Simulation summary

GGA-PBEsol gives Ti substituting for Mo at the (103)[010] symmetric tilt grain boundary in C11b MoSi2 (one solute atom per 0.99 nm²) (remark: not checked against measurements) an impurity segregation energy at the most favourable site with respect to a substitutional lattice site in bulk MoSi$_2$ (negative = exothermic) of -0.45 eV.